Calculated properties

| formula | symmetry | case | theory | remark | result |
|---|---|---|---|---|---|
| Zr-Mg compound Zr3Mg | Pmmm, No. 47 | constrained to the Zr3Zn lattice | GGA-PBEsol | - | resistivity ρ at 300 K 47.7 μΩ·cm |
| SrPbHf2S2O4 | Cm | - | HSE | doubtful: it includes the strain energy of another functional's geometry | ΔH_mix relative to SrPbHf2O6 (Imm2) and SrPbHf2S6 (Imm2) 31.62 meV/atom |
| CaGa4P4S | R3m, No. 160 | - | r²SCAN | - | volumetric mass density 3.583 g/cm³; mean NN distance 2.392 angstrom; lattice parameter a 3.908 angstrom; c 49.93 angstrom; average Ca-site bond length (4 nearest neighbors) 2.675 angstrom |
| Ba4SbTe2Br | I4/mmm, No. 139 | - | SevenNet-l3i5 (machine-learned potential) | - | c44 4.15 GPa; isotropic Poisson ratio (VRH) 0.338; polycrystalline longitudinal elastic wave velocity v_l 2.642 km s⁻¹; transverse acoustic velocity v_T in polycrystalline form 1.306 km s⁻¹; Debye characteristic temperature from elastic data 124.3 K |
| TiV2Si2 (titanium vanadium silicide) | P4/mbm, No. 127 | - | PET-MAD-S 1.6 (machine-learned potential) | - | incompressibility 160 GPa |
| Sn4AsI5 | C2/m, No. 12 | - | PET-OMat-S (machine-learned potential) | - | Voigt–Reuss–Hill shear modulus 8.99 GPa; VRH Young's modulus 21.65 GPa; isotropic Poisson ratio (VRH) 0.205; polycrystalline longitudinal elastic wave velocity v_l 2.199 km s⁻¹; transverse acoustic velocity v_T in polycrystalline form 1.340 km s⁻¹; Debye characteristic temperature from elastic data 129.6 K |
| SrZn2Al2 | I4/mmm | - | GGA-PBEsol | - | D(E) averaged from about 0.2 eV below to about 0.2 eV above E_F 0.364 states/eV per atom; isotropically averaged Drude plasma energy 5.962 eV; Drude plasma frequency for light polarized in the basal plane 6.144 eV; c-axis Drude plasma frequency 5.581 eV; bulk resistivity × MFP, directional mean 12.27 10⁻¹⁶ Ω m²; bulk resistivity × MFP, basal plane 11.47 10⁻¹⁶ Ω m² |
| CaYC4 (calcium yttrium carbide) | Cmmm, No. 65 | +1% [001] uniaxial strain | HSE | - | D(E) averaged from about 0.2 eV below to about 0.2 eV above E_F 0.130 states/eV per atom; ΔE vs. the undeformed cell 0.623 meV/atom; uniaxial normal stress (compression negative) 1.419 GPa |
| BaCu2O2 (barium copper oxide) | I41/amd, No. 141 | - | r2SCAN+D3(BJ) | - | calculated direct band gap 1.593 eV |
| SrInGeH | P3m1 | - | WC | - | hole effective mass m_h* harmonically averaged over directions 0.299 m0 |
| TiSTe | C2/m | - | r2SCAN+rVV10 | - | D(E) averaged from about 0.2 eV below to about 0.2 eV above E_F 0.272 states/eV per atom |
| Cd3Hg5S6Se2 | P3m1, No. 156 | - | Stillinger-Weber (force field) | without LO-TO splitting | ω_max(Γ) 370 cm-1 |
| Y-Au-Zn compound Y2Au3Zn | R-3m, No. 166 | - | r2SCAN+SOC | - | calculated band-gap energy 0.00 eV |
| Mg4P6As12S | I-43m, No. 217 | - | MACE-MPA-0 (machine-learned potential) | without LO-TO splitting | ω_max(Γ) 368 cm-1 |
| MoGeP | P4/nmm, No. 129 | - | PET-MAD-S 1.6 (machine-learned potential) | - | incompressibility 161 GPa |
| SrCaNCl | R3m, No. 160 | - | HLE17 | doubtful | hole effective mass m_h* harmonically averaged over directions 3.458 m0 |
| tetragonal HfO2 | - | under +3.6% shear between [001] and [110] | TPSS | - | ΔE vs. the undeformed cell 1.547 meV/atom; stress in shear 1.238 GPa |
| Mg3Cd3S4Te2 | P3m1, No. 156 | constrained to the Mg3Zn3S4Te2 lattice | r²SCAN | - | calculated direct band gap 1.010 eV |
| Pb5GeSe6 | C2/m, No. 12 | - | GGA-PBEsol | - | incompressibility 54 GPa |
| Y2Cl2IBr3 | P1 | - | rVV10 | doubtful | hole effective mass m_h* harmonically averaged over directions 1.518 m0 |
| Sc-Cu-Al compound ScCu2Al | Fm-3m, No. 225 | - | GGA-PBEsol | - | resistivity ρ at 300 K 13.9 μΩ·cm |
| MgGa2Te4 (magnesium gallium telluride) | I-4, No. 82 | - | GGA-PBEsol | - | static dielectric constant 12.0 |
| CdSnSe2 (cadmium tin selenide) | P4/mmm, No. 123 | - | SevenNet-l3i5 (machine-learned potential) | - | formation energy -0.45 eV atom⁻¹ |
| Sr2Ca2Ru4Si3Ge | I4mm, No. 107 | - | GGA-PBEsol | - | formation energy -0.60 eV atom⁻¹ |
| GaAlAsBi | P3m1 | - | PET-OMAD-S (machine-learned potential) | - | volume 27.0 Å^3/atom |
| ordered CdS0.75Se0.25 | I4/mmm, No. 139 | - | MS-PBEl | - | volume 21.4 Å^3/atom |
| PbN3Cl | P21/m | +2.4% uniaxial strain along [001] | r²SCAN | - | min. optical phonon freq. at Γ (imag. as negative) 27.16 cm-1; mean clamped-ion dielectric constant 4.837; static refractive index n(0) averaged over directions 2.199 |
| TeO3 | R-3c | -1.5% biaxial strain in the (11-20) plane | r²SCAN | - | min. optical phonon freq. at Γ (imag. as negative) 226.2 cm-1; mean clamped-ion dielectric constant 4.462; static refractive index n(0) averaged over directions 2.112 |
| Ti4N (titanium nitride) | Cmmm, No. 65 | - | HSE | - | calculated band-gap energy 0.00 eV |
| NaBiHf2O6 (sodium bismuth hafnium oxide) | Imm2, No. 44 | - | GGA-PBEsol | - | mean clamped-ion dielectric constant 5.361; static refractive index n(0) averaged over directions 2.315; min. optical phonon freq. at Γ (imag. as negative) 17.15 cm-1 |
| In4N3As | Pmm2, No. 25 | - | HSEsol | - | D(E) averaged from about 0.2 eV below to about 0.2 eV above E_F 0.071 states/eV per atom |
| Cs2CaThSe4 (cesium calcium thorium selenide) | P2/m, No. 10 | - | r²SCAN | - | volumetric mass density 5.106 g/cm³; mean NN distance 3.106 angstrom; lattice parameter a 7.530 angstrom; lattice constant b 4.409 angstrom; c 8.742 angstrom; lattice angle β of the conventional cell 106.9 deg |